Simulation summary

r2SCAN meta-GGA gives monoclinic Ta9Ir (space group C2/m, #12) ([010] axis strained uniaxially by +1%) a unit-cell edge length a of 13.83 Å, a lattice parameter b of 4.697 Å, a lattice constant c of 5.640 Å, a D_calc of 17.16 g/cm^3, an average nearest-neighbour interatomic distance of 2.797 Å and a minimum distance from Ta to its nearest neighbors of 2.786 Å.
As measured, Cu5Si (cubic, P4332) has a density of 7.9 g/cm³. r2SCAN meta-GGA predicts that Cu5Si (space group P-62m) has a unit-cell edge length a of 4.398 Å, a lattice constant c of 4.139 Å, a D_calc of 8.283 g/cm^3 and an average nearest-neighbour interatomic distance of 2.510 Å.
r2SCAN+D3(BJ) gives trigonal ZrTi4Se10 (space group P-3m1, #164) (at 2 gigapascals) a unit-cell edge length a of 3.557 Å, a lattice constant c of 29.24 Å, a D_calc of 5.558 g/cm^3, an average nearest-neighbour interatomic distance of 2.563 Å, a minimum distance from Zr to its nearest neighbors of 2.641 Å and a distance from Zr to its farthest first-shell neighbor of 2.641 Å.
r2SCAN meta-GGA predicts that YbCo2Ga2 (space group I4/mmm) (remark: doubtful) has a unit-cell edge length a of 4.018 Å and a lattice constant c of 9.826 Å.